Calculated properties

[PET-OMat-S (machine-learned potential)] cubic magnesium copper germanide Mg2CuGe in F-43m, no. 216: cell volume per atom = 17 Å³/atom
[LDA] SnMoO5 in P21/m, -0.8% biaxial strain in the (001) plane (remark: doubtful): directionally averaged hole effective mass (harmonic mean) = 3.075 m_0